{"formula": "Na₃AcBi₂S₆", "sg": "C2/m, no. 12", "xc": "r²SCAN+rVV10", "energy spacing of the two uppermost valence bands [eV]": 0.04}
{"formula": "(C₆H₈N₄)Cl₂", "sg": "C2/m, no. 12", "xc": "r²SCAN+rVV10", "energy spacing of the two uppermost valence bands [eV]": 0.28}
{"formula": "Ba₃ScP₃", "sg": "Pnma, no. 62", "xc": "r²SCAN+rVV10", "energy spacing of the two uppermost valence bands [eV]": 0.00}
{"formula": "K₃Er₂BiTe₆", "sg": "C2/m, no. 12", "xc": "r²SCAN+rVV10", "energy spacing of the two uppermost valence bands [eV]": 0.00}
{"formula": "Mg7Si8O22F2", "sg": "Pnnm", "xc": "r²SCAN", "energy spacing of the two uppermost valence bands [eV]": 0.00}
{"formula": "HgCd4Te5", "sg": "R3m", "xc": "r²SCAN+rVV10", "energy spacing of the two uppermost valence bands [eV]": 0.00}
{"formula": "Li₄HP₅O₁₅", "sg": "P1̄, no. 2", "xc": "r²SCAN", "energy spacing of the two uppermost valence bands [eV]": 0.00}
{"formula": "Cs₂KLuAs₂", "sg": "Ibam, no. 72", "xc": "r²SCAN+rVV10", "energy spacing of the two uppermost valence bands [eV]": 0.24}
{"formula": "K2InGaBr4", "sg": "P2/m", "xc": "r²SCAN+rVV10", "energy spacing of the two uppermost valence bands [eV]": 0.51}
{"formula": "SrAl4O7", "sg": "C2/c", "xc": "r²SCAN", "energy spacing of the two uppermost valence bands [eV]": 0.67}
{"formula": "Na₂PaTaN₄", "sg": "P2/m, no. 10", "xc": "r²SCAN", "energy spacing of the two uppermost valence bands [eV]": 0.54}
{"formula": "C₁₀H₁₄S₂", "sg": "C2/c, no. 15", "xc": "r²SCAN+rVV10", "energy spacing of the two uppermost valence bands [eV]": 0.14}